Simulation summary

- HfZr2Au (P4/mmm): PET-OMat-S (machine-learned potential) ΔE$_f$ -0.3 eV atom⁻¹